Computed values

L21 ScCu2In, Mn_Cu defect, 1-in-16 replacement
functional: GGA-PBEsol
DOS near EF (about ±0.4 eV): 0.438 states/eV per atom
spin polarization near EF: -11.66 %
net spin magnetic moment per cell: 3.531 μB
maximum site-projected spin moment: 3.093 μB

Sn2Si2GeC3 (space group R3m)
functional: PET-OMAD-S (machine-learned potential)
formation energy from the elements: 0.37 eV per atom